Simulation summary

When EuSrF4 (P4/mmm) is calculated with r²SCAN, the ΔHf is -4.16 eV/atom.

We ran r²SCAN on tetragonal NbLaO4 and found that its ΔHf is -3.42 eV/atom.